DFT results

Task: estimate the PBEsol result for CuPtTaZn [F-43m, cubic].
Answer: bulk elastic modulus 208 GPa

Task: estimate the HSE06 result for a (100)-oriented surface of Cl2Li [P-1, triclinic] (14.0 Å thick film).
Answer: computed band gap 4.27 eV

Q: What does r2SCAN+rVV10 give for O6Pb3Sn [R-3, rhombohedral] (remark: doubtful: it includes the strain energy of another functional's geometry)?
A: The ΔEf is -1.38 eV per atom.

Task: estimate the PET-OMat-S (machine-learned potential) result for a Pb-for-Bi substitution (next to 4 Se and 2 Te) in Bi3Se3Te [P2_1/m, monoclinic] (1 in every 12 substituted).
Answer: substitution energy -0.50 eV

Task: estimate the r2SCAN+D3(BJ)-ATM result for a B-for-Si substitution (site 2 of 5) in triclinic CaO5Si2 (1 in every 8 substituted).
Answer: net magnetic moment of the simulation cell (spin only) 1 μ_B and largest atomic spin magnetic moment 0.638 μ_B

Task: estimate the AM05 result for HfRe8Zr3 [P3m1, trigonal] (remark: doubtful: it includes the strain energy of another functional's geometry).
Answer: energy of mixing ΔE_mix (reference states: HfRe2 and ZrRe2, both in space group P63/mmc) 0.077 meV atom⁻¹

Task: estimate the r2SCAN result for a Sn-for-Hf substitution (site 1 of 2) in CHf2Se [R3m, rhombohedral] (1 in every 14 substituted).
Answer: density of states N(E) averaged over approximately EF ± 0.4 eV 0.206 states/eV per atom

Task: estimate the PBEsol result for YbPd2Pt [P4/mmm].
Answer: speed of sound (shear waves, polycrystal) 2.036 km/s and θD^el 267.1 K